Simulation summary

Ag16Hg8CrSn7Se8S24 (space group Cm) by r²SCAN+rVV10 → shear modulus μ 12 GPa, Young modulus 35 GPa
Ga2BiTe (space group P4/mmm, #123) by r²SCAN+rVV10 → shear modulus μ 27 GPa, Young modulus 71 GPa
Mo24AuSi7 (space group Im-3, #204) by r²SCAN → shear modulus μ 137 GPa, Young modulus 351 GPa
AgGe7Te16 (space group I-4) by r²SCAN+rVV10 → shear modulus μ 11 GPa, Young modulus 29 GPa
Ca4Ni4Ge3 (space group Cmcm, #63) by r²SCAN → shear modulus μ 33 GPa, Young modulus 87 GPa
KCu4(PO4)3 (space group P-1) by r²SCAN → shear modulus μ 40 GPa, Young modulus 102 GPa
Cu2Zn (space group P-3m1) by r²SCAN → shear modulus μ 46 GPa, Young modulus 124 GPa; vs expt.: Cu2Zn (phase not stated): Young's modulus = 99.665 GPa (transverse vibrations)
Mn4Co5Ga (space group R-3m) by r²SCAN → shear modulus μ 96 GPa, Young modulus 245 GPa
AuBi2 (space group Pa-3, #205) by r²SCAN → shear modulus μ 18 GPa, Young modulus 51 GPa
ThGa2 (space group P6/mmm, #191) by r²SCAN+rVV10 → shear modulus μ 70 GPa, Young modulus 172 GPa
LaCu4 (space group I-4m2, #119) by GGA-PBEsol → shear modulus μ 33 GPa, Young modulus 89 GPa
LiNbWO6 (space group R3, #146) by r²SCAN → shear modulus μ 41.5 GPa, Young modulus 107 GPa
YbB4 (space group P4/mbm, #127) by r²SCAN+rVV10 → shear modulus μ 138 GPa, Young modulus 325 GPa
InS (space group Pnnm, #58) by r²SCAN → shear modulus μ 19 GPa, Young modulus 47 GPa
PrIrCl (space group R-3m, #166) by r²SCAN+D4 → shear modulus μ 20 GPa, Young modulus 51 GPa
FeGe53 (space group F-43m, #216) by r²SCAN → shear modulus μ 48 GPa, Young modulus 118 GPa
MgZnGe (space group P4/nmm, #129) by GGA-PBEsol → shear modulus μ 17 GPa, Young modulus 48 GPa
VRe2O9 (space group Cmc2_1, #36) by r²SCAN+rVV10 → shear modulus μ 25 GPa, Young modulus 61 GPa
Y4AgS2 (space group Cmcm) by r²SCAN → shear modulus μ 40 GPa, Young modulus 102 GPa
SmZn (space group Pm-3m, #221) by r²SCAN → shear modulus μ 29 GPa, Young modulus 74 GPa
Mn2TiSe6 (space group P-3m1, #164) by r²SCAN+rVV10 → shear modulus μ 21 GPa, Young modulus 53 GPa
wurtzite GaP by GGA-PBEsol → shear modulus μ 52 GPa, Young modulus 130 GPa; vs expt.: GaP (F-43m): shear modulus = 56.5 GPa, Young's modulus = 142 GPa
MgGa2SiAs4 (space group I-42m, #121) by r²SCAN+rVV10 → shear modulus μ 39 GPa, Young modulus 99 GPa
MgZr3N (space group Pmn21) by r²SCAN → shear modulus μ 53 GPa, Young modulus 137 GPa